Computed values

HSE06 predicts that vanadium substituting for Ti in tetragonal perovskite PbTiO3 (12.5% V) has a computed maximum bandgap in the neighbourhood of the Fermi energy of 3.246 eV, a computed gap between the highest occupied and lowest unoccupied levels of 3.246 eV and a net μ_spin per cell of 1 μ_B.
HSE06 predicts that the neutral Zn vacancy (site 2 of 3) in monoclinic CdHg2Zn3Te6 [Cm, #8] (36-atom cell) has a computed maximum bandgap in the neighbourhood of the Fermi energy of 1.207 eV and a computed gap between the highest occupied and lowest unoccupied levels of 0.000 eV.
r2SCAN+D3(BJ) gives the neutral N vacancy (site 4 of 4) in monoclinic Y6ScAlN8 [P2/m, #10] (32-atom cell) a computed maximum bandgap in the neighbourhood of the Fermi energy of 0.609 eV and a computed gap between the highest occupied and lowest unoccupied levels of 0.000 eV.
PBEsol predicts that Sb substituting for S in triclinic AlPSSe3 [P1, #1] (1 in 8) has a computed maximum bandgap in the neighbourhood of the Fermi energy of 0.268 eV and a computed gap between the highest occupied and lowest unoccupied levels of 0.268 eV.
WC gives Si substituting for O in Mg2GeO4 [Fd-3m] (1 in 32) (remark: doubtful) a computed maximum bandgap in the neighbourhood of the Fermi energy of 1.584 eV. In experiments on Mg2GeO4 (spinel, Fd-3m), the optical gap is 5.1 eV (film, spectroscopic ellipsometry).
rVV10 predicts that As substituting for S (site 2 of 5) in trigonal Mo3S5Se [P3m1, #156] (1 in 20) (remark: doubtful) has a computed maximum bandgap in the neighbourhood of the Fermi energy of 0.472 eV.
HSE06+D3(BJ) predicts that a neutral S-on-Se antisite (site 1 of 2) in Ga6Te3Se2S [Cm] (36-atom cell) has a computed maximum bandgap in the neighbourhood of the Fermi energy of 1.384 eV and a computed gap between the highest occupied and lowest unoccupied levels of 1.384 eV.
r2SCANh gives monoclinic MgZnSiO4 [C2/m, #12] a computed maximum bandgap in the neighbourhood of the Fermi energy of 4.979 eV and a computed gap between the highest occupied and lowest unoccupied levels of 4.979 eV.
PBEsol+U gives La substituting for Ti in anatase TiO2 (1 in 10) a computed maximum bandgap in the neighbourhood of the Fermi energy of 2.514 eV and a computed gap between the highest occupied and lowest unoccupied levels of 0.000 eV. Measurements on undoped TiO2 (anatase, I41/amd) find a band gap of 3.29 eV.
HSE06 predicts that As substituting for P (site 1 of 4) in rhombohedral ordered AlP0.8Sb0.2 [R3m, #160] (1 in 12) has a computed maximum bandgap in the neighbourhood of the Fermi energy of 0.597 eV and a computed gap between the highest occupied and lowest unoccupied levels of 0.597 eV.
HSE06 predicts that Ga substituting for Zn (site 2 of 4) in triclinic Hg3Zn4Te7 [P1, #1] (1 in 8) has a computed maximum bandgap in the neighbourhood of the Fermi energy of 0.673 eV and a computed gap between the highest occupied and lowest unoccupied levels of 0.000 eV.
r2SCAN predicts that Sr substituting for Mg in wurtzite MgTe [P63mc] (1 in 24) has a computed maximum bandgap in the neighbourhood of the Fermi energy of 3.075 eV and a computed gap between the highest occupied and lowest unoccupied levels of 3.075 eV. Experiment gives undoped MgTe (β, wurtzite, P63mc) a band gap of 3.49 eV (direct).
HSE06 gives F substituting for H in cubic K2SiH6 [Fm-3m, #225] (1 in 24) a computed maximum bandgap in the neighbourhood of the Fermi energy of 3.313 eV and a computed gap between the highest occupied and lowest unoccupied levels of 3.313 eV.
HSE06 gives Pb5Se2Te3 [C2/m] a computed maximum bandgap in the neighbourhood of the Fermi energy of 0.970 eV and a computed gap between the highest occupied and lowest unoccupied levels of 0.970 eV.
HSE06 gives Ge5Si3 [Pm] a computed maximum bandgap in the neighbourhood of the Fermi energy of 0.801 eV and a computed gap between the highest occupied and lowest unoccupied levels of 0.801 eV.
HSE06 predicts that P substituting for Al (site 1 of 2) in monoclinic CaAl2O4 [P2_1/m, #11] (1 in 8) has a computed maximum bandgap in the neighbourhood of the Fermi energy of 4.286 eV and a computed gap between the highest occupied and lowest unoccupied levels of 4.286 eV.